First-principles data

[r2SCAN on HSE06 geometries] Si, substitutional Pt (Pt_{Si}), charge -1, spin 1/2, about C1 symmetry, nucleus: Pt with 4 Si at 2.31 to 2.34 Å, part of the defect and with the most spin (remark: not the lowest state that a search found; the ground state is unsure): Voronoi spin population of the atom = 0.214 electrons
[r2SCAN on HSE06 geometries] 3C-SiC (F-43m, #216), vacancy-H pair (V_{Si}–H_{i}), 3C polytype, charge 0, spin 3/2, about C3v symmetry, nucleus: C with 3 Si at 1.85 Å, with the most spin, mean of 3 alike (remark: a state with opposed spins is lower; not HSE06's ground state): Voronoi spin population of the atom = 0.730 electrons